Calculated properties

According to PET-MAD-S 1.6 (machine-learned potential), enargite Cu3AsS4 (+0.75% biaxial strain in the (001) plane) has an energy relative to the unstrained cell of 1.022 meV/atom and a mean in-plane stress, positive in tension of 1.190 GPa.